Calculated properties

r2SCAN gives rhombohedral lanthanum gallate (11-20) a surface energy of 1.19 J/m².
r2SCAN gives Ca6N3I2Cl [P-3m1] a formation energy of -1.52 eV per atom.
HSE06 predicts that 9R-BaGeO3 [R-3m] has a calculated least direct gap of 3.97 eV, a density of 6.59 g/cm³ and an energy above competing phases of 137 meV/atom. Experiment gives BaGeO3 (hexagonal) a density of 4.73 g/cm³.
r²SCAN, from the Fermi surface predicts that Rh4Zn3Sb [Im-3m] has a mean plasma frequency of 4.17 eV.